First-principles data

With harmonic transition-state theory on r²SCAN+rVV10//rev-vdW-DF2, we obtain for CH3C(O)2CHC(CH3)O(a) → CH3C(CH)O(a) + CH3C(O)O(a) on the ruthenium (0001) surface (remark: the same calculation in rev-vdW-DF2 missed its lab check on barriers) a 200 °C forward rate constant, log10(k/s⁻¹) of 8.9, a 300 °C forward rate constant, log10(k/s⁻¹) of 9.8, a 400 °C forward rate constant, log10(k/s⁻¹) of 10.4 and a log10 of the backward rate constant in site⁻¹ s⁻¹ at 300 °C and unit coverages of -2.7.

Calculations on the reaction Mo((CH3)3CN)2Cl2* + SiH3* → Mo((CH3)3CN)2Cl* + SiH3Cl* on Mo(110) with harmonic transition-state theory on r²SCAN+rVV10//rev-vdW-DF2 (remark: the same calculation in rev-vdW-DF2 missed its lab check on barriers; only an estimate, as no saddle converged) yield a base-10 logarithm of the per-site forward rate constant in s⁻¹ at 200 °C and unit coverages of 4.3, a base-10 logarithm of the per-site forward rate constant in s⁻¹ at 300 °C and unit coverages of 5.6, a base-10 logarithm of the per-site forward rate constant in s⁻¹ at 400 °C and unit coverages of 6.5 and a log10 of the backward rate constant in site⁻¹ s⁻¹ at 300 °C and unit coverages of 12.6.